DFT results

PET-OMAD-S (machine-learned potential) gives D019 YAl3 a volume of 19.1 Å³/atom.